Simulation summary

At the r²SCAN+rVV10, harmonic level, HgCd2Te2Se [Cmc21] shows a one-dimensional root-mean-square displacement of tellurium at 298 K from dispersion-corrected r2SCAN of 0.153 Å. According to r²SCAN+rVV10, harmonic, TmScRh2Te2 [I-42d] has a one-dimensional root-mean-square displacement of tellurium at 298 K from dispersion-corrected r2SCAN of 0.068 Å.